First-principles data

- spinel Sn3N4 (space group Fd-3m): DFT-r2SCAN net moment 0.00 μB per atom
- CsCl-type YbIn: DFT-r2SCAN net moment 0.00 μB per atom
- Mg5PbBi2 (space group P-3m1): DFT-r2SCAN net moment 0.00 μB per atom
- LiCaGdSn (space group F-43m): DFT-r2SCAN net moment 0.00 μB per atom
- Pd2CuSi (space group Cmcm): DFT-r2SCAN net moment 0.00 μB per atom
- Mn3CoSi (space group Cmcm): r2SCAN+rVV10 (remark: the magnetic order is undecided) net moment 0.38 μB per atom
- KClO4 (space group P2_1/m): DFT-PBE net moment 0.00 μB per atom
- Pd2GeS4 (space group P4/nmm): r2SCAN+rVV10 net moment 0.00 μB per atom